Calculated properties

Task: estimate the r2SCAN ΔSCF on r2SCAN+rVV10 geometries result for a C atom (in C4H13N2OSi; bonded to 3 H and N; one of 4 alike) of the adsorbed product of the step O-SiH(NMe2)2* + H2O2 → O-Si(NMe2)2(OH)* + H2O (earlier: SiH(NMe2)3 binds at O-H and loses NMe2 as HNMe2) on silanol-terminated SiO2 (α-cristobalite, (101) face) with 4.9 single ≡Si–OH sites per nm² (surface coverage 0.61 nm⁻²) (remark: not checked against measurements; the product may have lower forms).
Answer: C 1s core-level shift relative to C bonded to 3 H and N in gas-phase SiH(NMe2)3 0.22 eV, initial-state component of the C 1s chemical shift with respect to C with one N and 3 H neighbours in tris(dimethylamino)silane vapour 0.71 eV and ΔE_FS(C 1s) relative to C bonded to 3 H and N in gaseous SiH(NMe2)3 -0.49 eV

Task: estimate the rev-vdW-DF2 result for AlH(CH3)2* → AlH(CH3)* + CH3* on CH2CHCH2-precovered (3.0 nm⁻²) Al/Rh-terminated RhAl(110) (1.01 nm² of surface per periodic cell) (remark: this method missed its lab check on clean surfaces' barriers; the saddle has no imaginary mode on a rigid slab; the clean surface's value is doubtful).
Answer: TS energy shift, covered minus clean surface, gas-referenced 0.77 eV